Simulation summary

crystal, space group, method, net spin moment [μB per atom]
LiHg2GaTe4, I-4, r²SCAN+rVV10, 0.00
orthorhombic ordered Cd₀.₅Zn₀.₅S, #31, r²SCAN+rVV10, 0.00
Sr4PtO6, R-3c, r²SCAN, 0.00
Cu3AsO4, I-42m, HSE06+D3, 0.00
AcGaO3, R-3c, r²SCAN, 0.00
NiIr2Sn6, Immm, r²SCAN, 0.00
palmierite-type Nb₂Ba₃O₈, #166, r²SCAN+rVV10, 0.00
RbAl2Hf2N5, P-3m1, r²SCAN+rVV10, 0.00